HSE06 gives interstitial oxygen near the interface between amorphous ZrO2 and the underlying amorphous Al2O3 (2.6 Å into the amorphous Al2O3 from interface 2, bonded to 2 Al + 1 O at charge +2, bonded to 3 Al at charge -2) (remark: one site in one model) a total spin magnetisation in charge state 0 of 0.00 μ_B, a minimum bond length at the O atom (O–O bond), charge state 0 of 1.470 angstrom and an intrinsic atomic orbital charge, O atom, q = 0 of -0.46 e.
HSE06 at r2SCAN's lattice gives silicon replacing gallium paired with a vacancy on the gallium sublattice in gallium(III) phosphide (charge 0, Cs symmetry, local vibrational mode: the highest of 4, mainly a stretch of P-Si) (remark: the ground state's spin is unsure) a vibrational wavenumber in the harmonic approximation using a cell with 64 sites and a single k point of 490 cm-1.
TASK on r2SCAN geometries gives cubic ZnS (F-43m) with Cl at 3.12% of the S positions and a dopant density of 8.0 × 10²⁰ /cm³ (periodic array of neutral dopants, at the undoped r2SCAN lattice, no spin-orbit coupling) (remark: the same calculation in HSE06 missed its lab check; the sampled k-points may miss some valleys) an optical gap widening in a charged cell of the undoped host with as many extra electrons and a uniform positive background of 0.941 eV, an optical mass m_opt with the donors replaced by host atoms and jellium at the same free-electron count of 0.483 m₀ and an unscreened plasma energy ħω_p of the undoped host at the same electron density in jellium of 1.51 eV.
rev-vdW-DF2 predicts that Pt_6 cluster on monolayer MoTe2 (lowest form found, unreacted with the surface) (remark: the same calculation in r2SCAN+rVV10 missed its lab check; rests on an intact structure that is metastable against reacting with the surface; the program warned about an electronic state) has an Eb/n relative to isolated gas-phase atoms (positive = bound) of 4.14 eV.
rev-vdW-DF2 on r2SCAN+rVV10 geometries predicts that one Ar atom in amorphous phase of La2Si2O7 (at one cell's lowest site, centred 2.89 Å from the nearest atom of the undisturbed glass, closest contact Ar to O 2.99 Å) (remark: not checked against measurements; a learned potential made the glass) has a gas insertion energy E_ins (w.r.t. the free gas, negative for binding) of -0.04 eV.
RPBE at r2SCAN's lattice predicts that scandium replacing gallium paired with an interstitial beryllium atom in gallium(III) nitride (charge +2, Cs symmetry, local vibrational mode: the highest of 7, mainly a stretch of N-Be) has a vibrational frequency in the harmonic approximation of 904 cm-1.
r2SCAN + harmonic transition-state theory predicts that a Si dangling bond backed by two C and one O near the interface of SiO2 on the (001) face of 3C-SiC (0.8 Å into the 3C-SiC from interface 1, total charge +1, reaction: Si-H + H on an anion → bare Si + H2) (remark: one path at one site in one model; a higher saddle may be missing; only H's modes are counted; no tunnelling; the same calculation in HSE06 missed its lab check) has a kf,H/kf,D at 125 °C of 2.8, a kf,H/kf,D at 400 °C of 1.8, a KIE (kH/kD) of the reverse reaction at 125 °C of 1.0 and a KIE (kH/kD) of the reverse reaction at 400 °C of 1.2.
r2SCAN+rVV10 gives wurtzite Al0.75Sc0.25N with Hf on 6.25% of the cation sites and compensating vacancies on 2.08% of the cation sites ((0001) film at -2% biaxial strain, one quasi-random Al32Sc12Hf3N48 cell, uniform polarization reversal through the layered hexagonal structure) (remark: not checked against measurements) a ferroelectric switching barrier of 320.1 meV per formula unit, an energy difference between the reversed and initial states at fixed dopant positions of 9.7 meV per formula unit and a Ps = ΔP/2 along the c axis of 115.1 μC cm⁻².
r2SCAN gives Ti-site Y in amorphous Ti42Si8N50 (mean over sites) (remark: not checked against measurements; a learned potential made the glass; some hops don't start from their lowest state; sites were chosen for an easy hop of the host's atom) an energy barrier for hopping into an adjacent Ti vacancy of 0.44 eV.
HSE06 predicts that magnesium replacing aluminum paired with an interstitial hydrogen atom in aluminum nitride (charge +1, spin 1/2, about Cs symmetry, nucleus: H with 1 N at 1.03 Å, part of the defect, 4.31 Å from the atom with the most spin) has a ¹H isotropic hyperfine coupling constant of -0.38 MHz, a T(¹H) (A∥ = A_iso + 2T) of 0.82 MHz and an atomic spin population (Voronoi partitioning) of 0.000 electrons.
transition-state theory with Eckart tunneling on ωB97M-V//ωB97X-D3(BJ) predicts that the gas-phase addition MoO2Cl2 + SiCl(CH3)3 → MoO(Si(CH3)3(O))Cl3 (remark: not checked against measurements; may be far slower at low pressure) has a base-10 logarithm of the limiting high-pressure rate constant k∞ in cm³ molecule⁻¹ s⁻¹ at 100 °C of -28.0, a base-10 logarithm of the limiting high-pressure rate constant k∞ in cm³ molecule⁻¹ s⁻¹ at 200 °C of -25.4, a base-10 logarithm of the limiting high-pressure rate constant k∞ in cm³ molecule⁻¹ s⁻¹ at 300 °C of -23.7 and a base-10 logarithm of the limiting high-pressure rate constant k∞ in cm³ molecule⁻¹ s⁻¹ at 400 °C of -22.4.
optB88-vdW//rev-vdW-DF2 predicts that the formation of surface-bound cyclopentadiene and H* from cyclo[CH2CH2CHCHCH]* on Ti5Si3(0001) terminated by both silicon and titanium (remark: not checked against measurements; the program warned about an electronic state) has a ΔEr (each adsorbed species calculated separately) of -0.85 eV.
DD-PBE0 gives Cl on O's site in amorphous In2O3 (at an O site originally bonded to In at 2.10 Å, In at 2.18 Å, In at 2.21 Å, In at 2.22 Å) (remark: a learned potential made the glass; not checked against measurements; one site in one model; includes a lasting rearrangement of the glass) a ΔE for filling V_O with ½Cl2 (q = +2 → +1, EF = E_CBM, negative if favorable) of -1.20 eV.
HSE06 predicts that magnesium replacing hafnium paired with silicon replacing hafnium in o-hafnia in Pca2_1, orthorhombic (charge -1, spin 1/2, about C1 symmetry, nucleus: O with 1 Si at 1.89 Å and 2 Hf at 2.09 to 2.21 Å, 2.19 Å from the atom with the most spin) (remark: this charge is never the stable one; the electron may be partly the host's own) has a l = 1 component of the spin population in the atom's PAW sphere of 0.210 electrons.
RPBE//rev-vdW-DF2 predicts that the elementary step CH3CH(CH2)NCHCNC(CH3)CH3* → CH3CH(CH)NCHCNC(CH3)CH3* + H* at the Co/Si-terminated (110) surface of CoSi2 has a forward activation barrier from the adsorbed reactant of 0.52 eV.
HSE06 predicts that an arsenic-vacancy complex in germanium (at the measured lattice, charge -2, spin 1/2, about Cs symmetry, nucleus: Ge with 4 Ge at 2.45 to 2.46 Å, 4.28 Å from the atom with the most spin, mean of 2 alike) (remark: probably depends on the cell's size; sensitive to the k-mesh) has an atomic spin population (Voronoi partitioning) of 0.019 electrons, a s-projected spin magnetization within the atom's PAW sphere of 0.002 electrons and a l = 1 component of the spin population in the atom's PAW sphere of 0.011 electrons.
rev-vdW-DF2 gives the sublimation Ba2(C9H19N4)4(s) → Ba2(C9H19N4)4(g) (C9H19N4 has SMILES CC(=CC(C)=NN(C)C)[N-]N(C)C) (molecular crystal, space group P-1, 1 formula unit per primitive cell) (remark: this method missed its lab check on differences between like compounds) a ΔZPE of sublimation of -5.4 kJ/mol.
LAK on r2SCAN geometries predicts that a Zn atom (bonded to 4 O; 3.07 Å from the defect) at interstitial H (charge +1; as a hydroxyl; nearest metals Ga at 2.7 Å, Ga at 2.7 Å, In at 2.8 Å, In at 2.8 Å and In at 3.0 Å) in In-Ga-Zn oxide (amorphous, 4:1:1 metal atomic ratio) (remark: such values missed their lab check; a learned potential made the glass) has a ⁶⁷Zn quadrupolar coupling constant C_Q of 24.5 MHz.
dielectric-dependent range-separated hybrid r2SCAN predicts that Au adsorbed on free-standing single-layer BiOCl has a favored charge state with the Fermi energy at the gap centre of 1 e, a highest accessible stable charge state q of 1 e and a lower end of the range of stable charges of -1 e.
r2SCAN+rVV10//rev-vdW-DF2 gives decomposition of adsorbed CHCHCCHCHCHC to adsorbed CCHCHCHC and adsorbed C2H2 on the Pt(111) surface (remark: not checked against measurements) a ΔEr (each adsorbed species calculated separately) of 0.06 eV.
rev-vdW-DF2 gives the reaction Al(CH3)* → Al* + CH3* on Al/Rh-terminated RhAl(110) precovered with 15.8 Al per nm² (1.01 nm² cell) (remark: this method puts whole depositions too far uphill; the surface itself rearranges) a ΔEr (each adsorbed species calculated separately) of 0.30 eV.
rev-vdW-DF2 predicts that atomic N on the Al-terminated γ-TiAl(110) surface (indices of the four-atom cell, 1.5 N atoms/nm², most stable site) (remark: this method missed its lab check on pure metals) has a binding energy of N to the surface with respect to gaseous NH3 minus 3/2 H2 (negative when exothermic) of -1.23 eV.
TASK predicts that an N dangling bond (backed by two Si and one Ga) near the interface of Si3N4 on the polar faces of GaN (1.3 Å into the amorphous Si3N4 from interface 1, the Ga face, (0001), of GaN against Si3N4) (remark: one site in one model; shallow levels aren't counted; the carrier is trapped on other atoms nearby) has a thermodynamically stable charge state for EF at the GaN valence band maximum of 1 e and a stable defect charge state at EF = EC of GaN of -1 e.
HSE06 predicts that Cl on O's site next to Sc on Zr's site in monoclinic ZrO2 in P21/c (charge -1, spin 1/2, on the O site with 3 Zr at a mean 2.09 Å, about C1 symmetry, nucleus: Zr with 7 O at 2.03 to 2.30 Å, 4.0 Å from the atom with the most spin) (remark: hardly checked against measurements for such a metal; much of the isotropic part may be the PAW potential's error; the isotropic part is numerically unsure by about 3 MHz; the orbital term is left out, and may be large; the isotropic part lacks core polarization) has a ⁹¹Zr Fermi contact term A_iso of 4.93 MHz.